Calculated properties

HSE06 gives NaMgNbO4 (Imma) a calculated VBM–CBM gap of 4.27 eV.

r2SCAN predicts that PbCdOF₂ (No. 156) has a V/N of 16.0 Å3/atom.